h-boron nitride, substitutional aluminum impurity at the boron site next to a substitutional carbon impurity at the boron site, q=0, S=1/2, approx. C1, expt. lattice by r2SCAN on HSE06 geometries -> net unpaired spin on all aluminum atoms combined 0.02 electrons, net unpaired spin on all boron atoms combined 0.31 electrons, net unpaired spin on all carbon atoms combined 0.54 electrons, net unpaired spin on all nitrogen atoms combined 0.13 electrons
sapphire (aluminium oxide), substitutional calcium impurity at the aluminum site next to a substitutional silicon impurity at the aluminum site, charge -2, atom: Si with 3 O at 1.67 to 1.74 Å, part of the defect by HSE06 ΔSCF on r2SCAN geometries (remark: such values missed their lab check; the frozen core may make Si's shifts 10 to 20% too large) -> Si 2p core-level binding energy shift relative to substitutional Si on the Al site in charge state +1 -3.81 eV
Ti substituting for Hf at the (110) twin boundary in monoclinic HfO2, charge 0, one solute atom per 1.15 nm² by DD-PBE0 (remark: not checked against measurements) -> E_seg,min (from a substitutional site in bulk HfO2, negative if bound) -0.38 eV
[Rh(H2O)6]^3+ + NO3^- <=> [Rh(NO3)(H2O)5]^2+ + H2O (aqueous), ligand, in any protonation state: nitrate by LC-ωPBE-D3(BJ)/SMD//B3LYP-D4 with no outer waters (remark: the same calculation in ωB97M-V/SMD missed its lab check; the method's mean absolute error on like measurements is 10.4 log units) -> base-10 logarithm of the binding constant K at 25 °C 5.8
the gas-phase dissociative ionization e⁻ + SiCl3(NHtBu) → SiCl2(NHtBu) + Cl⁺ + 2 e⁻ by CCSD(T)//ωB97X-D3(BJ) (remark: not checked against measurements) -> 0 K thermochemical threshold energy 17.67 eV
Ru(C6H6)(chd)* → Ru(cyclo[CCHCHCHCHCH])(chd)* + H* on Ru(10-15), NH precoverage 5.9 nm⁻², 1.69 nm² cell, chd: 1,3-cyclohexadiene by optB88-vdW//rev-vdW-DF2 (remark: the same calculation in rev-vdW-DF2 missed its lab check on clean surfaces' barriers; the layer rearranges into a higher form than its reference, and a lower one may exist; the search may have missed a lower arrangement of the layer) -> activation barrier relative to the adsorbed reactant 0.66 eV, apparent activation barrier, referenced to the gas-phase reactant -1.45 eV, E_TS(covered) − E_TS(clean), both relative to the gas phase 2.06 eV
gaseous ScF, name: scandium monofluoride by binary-encounter-Bethe (BEB) theory on G0W0 levels//ωB97X-D3(BJ) (remark: not checked against measurements; spin-contaminated) -> σ_ion (total, electron impact, 8 eV) 0.535 Å², σ_ion (total, electron impact, 10 eV) 1.29 Å², σ_ion (total, electron impact, 12 eV) 1.91 Å², σ_ion (total, electron impact, 15 eV) 2.63 Å², σ_ion (total, electron impact, 20 eV) 3.78 Å², σ_ion (total, electron impact, 30 eV) 5.01 Å²
MoSi2 (I4/mmm), 0.2 at.% excess Si by RPBE + transition-state theory with r2SCAN vibrations (remark: the same calculation in r2SCAN missed its lab check on diffusion in compounds; a lower path may exist; may not be converged with the cell's size) -> Arrhenius activation energy of the c-axis mass-transport diffusion coefficient of Mo (not the tracer coefficient) at 300 °C 6.11 eV, log10 of the mass-transport (non-tracer) diffusion coefficient of Mo along the c axis in cm²/s at 100 °C -84.7, log10 of the mass-transport (non-tracer) diffusion coefficient of Mo along the c axis in cm²/s at 300 °C -55.9, log10 of the mass-transport (non-tracer) diffusion coefficient of Mo along the c axis in cm²/s at 400 °C -47.9
rutile germanium oxide (P42/mnm), substitutional gallium impurity at the germanium site next to a substitutional silicon impurity at the germanium site, ground-state structure at each charge state q by DFT-HSE06 (remark: the supercell may bias an open shell's anisotropy; not checked against measurements) -> (0/-1) charge transition level above the VBM at -1.5% hydrostatic volume change 0.317 eV, (0/-1) charge transition level above the VBM at +1.5% hydrostatic volume change 0.356 eV, thermodynamic transition level ε(0/-1) relative to the valence band maximum under -2% biaxial strain in the (001) plane 0.315 eV, thermodynamic transition level ε(0/-1) relative to the valence band maximum under +2% biaxial strain in the (001) plane 0.379 eV, ε(0/-1) − E_VBM under [100] uniaxial stress at -1% strain 0.339 eV, ε(0/-1) − E_VBM under [100] uniaxial stress at +1% strain 0.346 eV
amorphous Ga-Zn oxide (Ga:Zn = 2:1), O atom (neighbours Ga at 1.90 Å (which has 4 O), Ga at 1.91 Å (4 O), Ga at 1.92 Å (4 O)), defect-free, quenched sample 7, 1 eV broadening, energy scale calibrated to ZnO's measured peak by LAK with a full core hole on r2SCAN geometries (remark: such values missed their lab check; a learned potential made the glass) -> O K-edge absorption onset at a cross section of 0.25 Mb 533.08 eV, O K-edge absorption centroid position in the 528–548 eV window 538.38 eV, O K-edge XAS peak position (1st of 2 peaks) 534.6 eV, E_peak (O K-edge XAS, 2nd of 2 peaks) 542.6 eV
alpha-quartz SiO2 (P3221), Al on Si's site next to S on O's site, in its lowest form at each charge by DD-r2SCAN (remark: not checked against measurements) -> acceptor ionization energy (1−/0) 4.75 eV, linear pressure coefficient of ε(0/-1) − E_VBM 49 meV/GPa, pressure derivative of the (0/-1) level depth below the conduction-band minimum 80 meV/GPa
defect complex of an oxygen vacancy and an added nitrogen atom near the a-ZrO2/a-SiO2 heterointerface, 0.3 Å deep in a-ZrO2, measured from interface 1 by DFT-HSE06 (remark: one site in one model) -> total spin magnetization in charge state +1 0.00 μB, N–O bond length, the shortest bond of the N atom, in charge state +1 1.526 Å, atomic charge of N in the intrinsic atomic orbital basis, charge state +1 -0.67 e
C-type (bixbyite) Y2O3(111) without adsorbates, F atom (bonded to 3 Y of the surface) of reacted MoF6 (split into F5Mo (on O and Y) and F (on Y)), coverage = 0.52/nm2 by r2SCAN on r2SCAN+rVV10 geometries (remark: other products may be lower) -> ground-state QTAIM charge of F -0.85 e, Bader charge on F in the core-hole state, including the charge of the hole -0.04 e, screening electrons gained by the adsorbate with the core hole (Bader count, which overstates charge transfer) 0.15
W(110)/wz-AlN(0001)/W(110) heterostructure under short-circuit conditions, 8 cation planes thick, bcc W strained to fit the film, abrupt single-domain model, polarized from bottom to top, with one N vacancy in the layer of cation plane 3 from the bottom, one per 42 Å², neutral cell by PBEsol with a finer k-mesh on r2SCAN+rVV10 geometries (remark: not checked against measurements) -> uncorrected vacancy formation energy referenced to N2 at 0 K 5.30 eV
nickel, magnesium–vacancy pair, at the lowest point of the migration energy curve by DFT-PBEsol (remark: the same calculation in RPBE missed its lab check) -> algebraically smallest eigenvalue of P_ij, the elastic dipole tensor (positive if the crystal expands) -1.6 eV, P_2, elastic dipole tensor eigenvalue with P_1 ≤ P_2 ≤ P_3 (positive for expansion) 2.0 eV, elastic dipole tensor, max. principal value (> 0 for expansion) 3.4 eV
O vacancy near the interface of HfO2/SiO2 on Si(001) (model 2), 3.1 Å into amorphous HfO2 from interface 3 (the second SiO2/HfO2 interface), site bonded to 3 Hf by DFT-HSE06 (remark: one site in one model; not converged with the cell's size; this method missed its lab check; includes rebonding) -> configuration-coordinate difference ΔQ between the +1 and 0 charge states 22.1 amu^½ Å